crystal & symmetry & system & method & result \\
\hline
Sn$_{3}$Ni$_{2}$RhLa$_{3}$ & - & slab model of the (10-10) surface, about 13 Å thick (on the ordered crystal's own axes), with Pr for the outermost La & GGA-PBEsol & mean NN distance 2.760 Å; vertical distance between the top and bottom atoms 11.21 Å; distance from a substituted site to the nearest host atom in the film 2.837 Å \\
Mg4Zn3 & R-3 & Cu substituting for Mg (next to 8 Mg and 6 Zn), 1 in 16 & EV93 & density of states within about 0.4 eV of the Fermi energy 0.292 states/eV per atom \\